DFT results

When orthorhombic WAg2 in Immm, orthorhombic is calculated with PET-OMat-S (machine-learned potential), the average volume per atom is 16.8 Å^3/atom. When tetragonal BaSrTe2 in P4/mmm, tetragonal (at 2 GPa) is calculated with DFT (r2SCAN), the volume change is -5.307 %. When tetragonal RuRh in P4/nmm, tetragonal is calculated with DFT-PBEsol, the basal-plane ρλ is 3.709 10⁻¹⁶ Ω m² and the ρλ product along [001] is 5.139 10⁻¹⁶ Ω m². When trigonal HfZrVN3 in P3m1, trigonal (lattice fixed to that of HfZrTiN3) is calculated with HSEsol, the calculated VBM–CBM gap is 0.00 eV. When Zr8Co2NiPd in P422 is calculated with DFT-PBEsol, the average volume per atom is 18.1 Å^3/atom. We ran PBEsol+DMFT on tetragonal HfTi2Au in P4/mmm, tetragonal and found that its maximum dynamically screened moment of a d shell in the paramagnetic state is 0.222 Bohr magnetons, its largest unscreened (instantaneous) d-shell local moment is 1.661 Bohr magnetons and its quasiparticle mass renormalisation is 1.198. When triclinic CuMg2As2O8 in P-1, triclinic is calculated with DFT-PBEsol, the lowest zone-center optical phonon frequency (negative if imaginary) is 110.0 cm^-1. We ran DFT (r2SCAN) on orthorhombic CSi7 in Amm2, orthorhombic and found that its average volume per atom is 17.4 Å^3/atom.